Calculated properties

rock-salt HfN (Fm-3m), S substituting for N, 1 in 16
functional: DFT (r2SCAN)
remark: doubtful: it includes the strain energy of another functional's geometry
ΔE_sub: 3.17 eV

Ta2O5 (Cmmm), nitrogen-on-oxygen substitution (site 3 of 3), with 5% nitrogen
functional: HSE06@PBE
calculated energy of the lowest unoccupied state relative to the highest occupied state: 2.455 eV
total spin magnetic moment of the cell: 1 μ_B
largest local magnetic moment (spin contribution): 0.246 μ_B

(100)-oriented Ag2HgSiTe4 surface (I-42m), t_film = 15.7 Å
functional: HSEsol
IP: 5.89 eV

Na2CdS2 (Ibam)
functional: B3LYP
calculated band gap: 3.09 eV

MgCdZn2O4 (P3m1), neutral Mg interstitial, 32-atom cell
functional: DFT-PBEsol
maximum host-atom displacement: 1.285 Å

NiPt (R-3m), (10-10) surface, 3.9 Å film
functional: PET-OMat-S (machine-learned potential)
surface energy: 1.94 J m-2

WMo2VS8 (Pmm2), arsenic-on-sulfur substitution (next to 1 Mo and 2 W), with 6.25% arsenic
functional: r2SCAN+D3(BJ)
remark: doubtful
mean density of states in a window of roughly ±0.4 eV centred on E_F: 0.355 states/eV per atom

Zn3Se2S (Imm2), antimony-on-selenium substitution, with 10% antimony
functional: DFT-PBE
unit-cell parameter a: 3.991 Å
b lattice parameter: 12.01 Å
cell parameter along the c axis: 5.700 Å
mean dopant–neighbour distance over the 4 closest atoms: 2.584 Å
per-atom volume change ΔV/V_0: 1.583 %

Sr2TiMnO6 (Fm-3m), nitrogen-on-oxygen substitution, 1 out of 24
functional: DFT (LDA)
remark: not the ground state; doubtful: the moment doesn't fit the electron count, so bands are partly filled on this k-mesh
calculated energy of the lowest unoccupied state relative to the highest occupied state: 0.000 eV
calculated largest energy gap near the Fermi level: 0.234 eV

Lu (P63/mmc), (0001) surface, 5.5 Å film
functional: DFT (r2SCAN)
remark: doubtful: it includes the strain energy of another functional's geometry
surface energy: 1.21 J m-2

(010)-oriented IrCu2Al3 surface (Cmmm), t_film = 12.5 Å
functional: optB88-vdW
remark: doubtful: it includes the strain energy of another functional's geometry
surface energy: 1.31 J m-2

Co3NiSi8 (I4/mmm), neutral antisite nickel on the cobalt sublattice (site 1 of 2), vs. pure elements, 24 atoms/cell
functional: DFT-PBE
formation enthalpy: 0.13 eV

(001)-oriented B27 TiSi surface, t_film = 7.4 Å
functional: rev-vdW-DF2
remark: doubtful: it includes the strain energy of another functional's geometry
surface energy: 2.69 J m-2

HfSeTe, neutral Te vacancy in a sheet, 48-atom cell, from the pure elements
functional: DFT (r2SCAN)
remark: doubtful: it includes the strain energy of another functional's geometry
formation enthalpy: 2.47 eV

LiRuGa2, slab model of the (110) surface, film thickness ~11 Å
functional: DFT-PBEsol
calculated band gap: 0.00 eV

(11-20)-oriented InAlO3 surface (R3c), t_film = 5.2 Å
functional: PBEsol+D3
remark: doubtful: it includes the strain energy of another functional's geometry
surface energy: 1.65 J m-2